DFT results

When Ca3SiSe5 in P21/m is calculated with DFT (r2SCAN), the computed band gap is 1.86 eV. When KMnO4 in Pnna is calculated with hybrid DFT (HSE06), the ΔHf is -1.06 eV/atom. In the lab, KMnO4 (Pnma) shows a formation enthalpy of -813 kJ/mol (298 K). We ran a learned potential, Reuss's bound at 300 K, on a structure that the potential relaxed and DFT didn't on Hf3W2Tc4Zn in P4/mmm and found that its Reuss bulk modulus at 300 K from a machine-learning interatomic potential is 203.0 GPa. We ran hybrid DFT (HSE06) on Cs2AgCu2Fe2TaSe8 in P2 and found that its computed band gap is 1.40 eV. When NiIn3O6 in Ibca is calculated with r2SCAN+U, the site magnetic moment (max.) is 1.13 μ_B, the magnetic polarization J is 0.10 T and the FM stabilisation energy against the most favourable competing order is 4 meV per magnetic atom. We ran DFT (r2SCAN) on PtAu2ZrO5 in P4mm and found that its density is 8.89 g/cm3, its energy above the convex hull of competing phases is 358 meV atom⁻¹, its cohesive energy per atom is 4.73 eV/atom and its electronic density of states at the Fermi level N(EF) is 0.19 per eV per atom. When the (001) face of ScPtAl in I4mm is calculated with DFT (r2SCAN), the surface formation energy is 1.61 J/m2. We ran DFT (r2SCAN) on Ag2GaAlO4 in P21/m and found that its magnetization M is 0.00 Bohr magnetons per atom.